Sc6GaAs2S3 [C2/m] by r2SCAN => average Bader volume of Sc 11.1 Å3, average Bader volume of Ga 28.7 Å3, average Bader volume of As 28.8 Å3, average Bader volume of S 26.0 Å3
ZrTa2W [P4/mmm] by r2SCAN => average Bader volume of Zr 16.6 Å3, average Bader volume of Ta 19.1 Å3, average Bader volume of W 19.6 Å3
Ba₃SnS₄ [Pm-3m, No. 221] by r2SCAN+rVV10 => average Bader volume of Ba 26.6 Å3, average Bader volume of Sn 28.1 Å3, average Bader volume of S 34.5 Å3
YMg₆Ag₂ [P4/mmm, No. 123] by r2SCAN => average Bader volume of Y 19.2 Å3, average Bader volume of Mg 16.5 Å3, average Bader volume of Ag 41.4 Å3
La₂Rh₃Si₅ [Ibam, No. 72] by r2SCAN => average Bader volume of La 19.8 Å3, average Bader volume of Rh 19.7 Å3, average Bader volume of Si 15.3 Å3
Ru2AlGe [P4/mmm] by r2SCAN => average Bader volume of Ru 18.1 Å3, average Bader volume of Al 4.7 Å3, average Bader volume of Ge 12.2 Å3
CsAlS3 [Cc] by r2SCAN+rVV10 => average Bader volume of Cs 38.7 Å3, average Bader volume of Al 5.0 Å3, average Bader volume of S 33.2 Å3
Ba₄RhNBr₂ [P2/m, No. 10] by r2SCAN+rVV10 => average Bader volume of Ba 28.3 Å3, average Bader volume of Rh 34.7 Å3, average Bader volume of N 22.8 Å3, average Bader volume of Br 40.1 Å3
RbInH₂ [Cmcm, No. 63] by r2SCAN => average Bader volume of Rb 31.2 Å3, average Bader volume of In 32.7 Å3, average Bader volume of H 14.9 Å3
Li₇Fe₅O₁₂ [C2, No. 5] by r2SCAN+U => average Bader volume of Li 2.8 Å3, average Bader volume of Fe 7.2 Å3, average Bader volume of O 12.7 Å3
Cs₆AgAu₂Br₃ [C2/m, No. 12] by r2SCAN+rVV10 => average Bader volume of Cs 41.4 Å3, average Bader volume of Ag 54.3 Å3, average Bader volume of Au 52.3 Å3, average Bader volume of Br 48.6 Å3
Sc₃Ru₃GeSi₂ [P-62m, No. 189] by r2SCAN => average Bader volume of Sc 10.1 Å3, average Bader volume of Ru 19.8 Å3, average Bader volume of Ge 14.0 Å3, average Bader volume of Si 19.0 Å3
Cs₂PbZn₂Se₄ [C2/m, No. 12] by r2SCAN+rVV10 => average Bader volume of Cs 37.7 Å3, average Bader volume of Pb 25.1 Å3, average Bader volume of Zn 14.6 Å3, average Bader volume of Se 35.3 Å3
Rb₂Sn₂S₅ [C2/c, No. 15] by r2SCAN+rVV10 => average Bader volume of Rb 26.9 Å3, average Bader volume of Sn 16.9 Å3, average Bader volume of S 32.0 Å3
TiIrGe [Ima2, No. 46] by r2SCAN => average Bader volume of Ti 10.0 Å3, average Bader volume of Ir 19.8 Å3, average Bader volume of Ge 15.5 Å3
Pb₂HgCrO₆ [P-1, No. 2] by r2SCAN+rVV10 => average Bader volume of Pb 22.5 Å3, average Bader volume of Hg 21.7 Å3, average Bader volume of Cr 7.2 Å3, average Bader volume of O 14.9 Å3
NiPd₂B [Pmma, No. 51] by r2SCAN => average Bader volume of Ni 9.3 Å3, average Bader volume of Pd 15.0 Å3, average Bader volume of B 6.9 Å3
Cu₂SbCl₆ [C2, No. 5] by r2SCAN+U+rVV10 => average Bader volume of Cu 13.9 Å3, average Bader volume of Sb 19.6 Å3, average Bader volume of Cl 28.9 Å3
Sn6SbTe3Se2 [C2/m] by r2SCAN+rVV10 => average Bader volume of Sn 24.9 Å3, average Bader volume of Sb 33.0 Å3, average Bader volume of Te 36.2 Å3, average Bader volume of Se 30.3 Å3
ThAu₂ [P6/mmm, No. 191] by r2SCAN => average Bader volume of Th 21.8 Å3, average Bader volume of Au 23.2 Å3
C₈H₁₈Cl₃FeN₂O₆ [C2, No. 5] by r2SCAN+U+rVV10 => average Bader volume of N 8.8 Å3, average Bader volume of H 4.3 Å3, average Bader volume of Fe 8.1 Å3, average Bader volume of C 7.2 Å3, average Bader volume of O 16.1 Å3, average Bader volume of Cl 33.5 Å3
Cs₂Hg₂SnCl₄ [I4/mmm, No. 139] by r2SCAN+rVV10 => average Bader volume of Cs 36.3 Å3, average Bader volume of Hg 31.8 Å3, average Bader volume of Sn 20.8 Å3, average Bader volume of Cl 31.7 Å3
Ce2Rh3Si5 [Ibam] by r2SCAN => average Bader volume of Ce 18.9 Å3, average Bader volume of Rh 19.4 Å3, average Bader volume of Si 14.6 Å3
Li₄NiV₃(PO₄)₄ [Pm, No. 6] by r2SCAN+U => average Bader volume of Li 3.0 Å3, average Bader volume of Ni 9.4 Å3, average Bader volume of V 10.6 Å3, average Bader volume of P 2.8 Å3, average Bader volume of O 13.9 Å3